Q: What does r2SCAN on r2SCAN+rVV10 geometries give for a surface O atom (bonded to Si, and to Si of the adsorbate; 0.9 Å below the adsorbate-free surface's top heavy atom) beside reacted SiH(NMe2)3 (split into C4H13N2Si (on O) and C2H6N (on Si)) on dried a-SiO2 slab with a free OH coverage of 1.4 nm⁻² and strained Si exposed at the surface (adsorbed at an areal density of 0.69/nm²) (remark: one small patch, and a learned potential made the glass; the surface is metastable, as it has a lower form; other products may be lower)?
A: The O Bader charge (ground state) is -1.62 e and the net Bader charge of the core-ionized oxygen atom, core-hole charge included is -0.92 e.

Task: estimate the r2SCAN on r2SCAN+rVV10 geometries result for a surface O atom (bonded to H and 2 Hf; 0.1 Å above the adsorbate-free surface's top heavy atom) beside reacted HCOOH (split into CHO2 (on Hf) and H (on O)) on bare, unpassivated (-111) surface of the monoclinic polymorph of HfO2 (adsorbed at an areal density of 0.76/nm²) (remark: other products may be lower).
Answer: O Bader charge (ground state) -1.31 e and net Bader charge of the core-ionized oxygen atom, core-hole charge included -0.81 e